At the HSE12 level, the (001) surface of BaIr4Ge6 in I-42m (13.4 Å film) shows a work function of 3.98 eV.
According to hybrid DFT (HSE06), the (001) surface of Au8Zn2Sn in C2/m (12.8 Å film) has a work function of 4.72 eV.
At the DFT (r2SCAN) level, a (110)-oriented slab of Cu2Nb (about 10 Å thick ({100} on the underlying cubic axes)) shows a work function of 4.25 eV.
According to r2SCAN+SOC, the Zn4PtY5(110) surface in #123 (7.5 Å film) has a work function of 3.57 eV.
At the r2SCAN+SOC level, the ZnLaMg(10-10) surface in #189 (19.1 Å film) shows a work function of 2.73 eV.
According to mBEEF, the AlCuNi2(100) surface in #139 (5.6 Å film) has a work function of 4.69 eV.
According to DFT (PBEsol), the Rh2Cr(10-10) surface in #194 (4.6 Å film) (remark: doubtful) has a work function of 4.80 eV.
At the N12 level, the Ir3Se2Te4(110) surface in #12 (7.7 Å film) shows a work function of 4.68 eV.
At the r2SCAN+rVV10 level, the FeTi4(100) surface in #87 (10.6 Å film) shows a work function of 3.86 eV.
At the DFT (r2SCAN) level, the In3NiMg3Ge2(10-10) surface in #189 (12.5 Å film) shows a work function of 3.91 eV.
At the vdW-DF-cx level, the (101) surface of VIr3In2 in P4/mmm (5.6 Å film) shows a work function of 4.17 eV.
According to DFT (r2SCAN), the Pd5Sc4Ca(110) surface in #123 (4.7 Å film) has a work function of 3.23 eV.
At the DFT (LDA) level, a (001)-oriented slab of CoCr3 (about 8 Å thick ({110} on the underlying cubic axes)) (remark: doubtful) shows a work function of 4.89 eV.
According to DFT (r2SCAN), the ZrYN2(110) surface in #123 (9.4 Å film) (remark: doubtful) has a work function of 1.70 eV.
At the DFT (PBEsol) level, the (010) surface of Sr3Ir2Ga4 in C2/m (4.5 Å film) shows a work function of 2.89 eV.
At the DFT (PBEsol) level, the CrCuBaTe3(010) surface in #11 (8.4 Å film) shows a work function of 3.90 eV.
At the BEEF-vdW level, the (010) surface of Ti3C2O in C2/m (4.5 Å film) shows a work function of 3.66 eV.
According to HSEsol, the TlVF2(11-20) surface in #166 (4.9 Å film) (remark: doubtful: this k-mesh is coarse for a metal) has a work function of 2.95 eV.
At the DFT (r2SCAN) level, the (0001) surface of Rh3Pt in P63/mmc (4.4 Å film) shows a work function of 5.32 eV.
At the DFT (r2SCAN) level, a (110) film of CaLa4Au5 (about 10 Å thick ({110} on the underlying cubic axes), with Sr for the outermost Ca) shows a work function of 2.70 eV.
At the optPBE-vdW level, a sheet of Ti2ZrMoSe8 shows a work function of 5.48 eV.
According to DFT (PBEsol), a (100)-oriented slab of Pt2MnZr (about 8 Å thick, with Co for the outermost Mn) has a work function of 4.29 eV.
According to LDA+SOC, the (110) surface of Y2TeSe in P4mm (14.5 Å film) has a work function of 3.16 eV.
According to DFT (PBEsol), the SrBa3(100) surface in #12 (12.2 Å film) has a work function of 2.40 eV.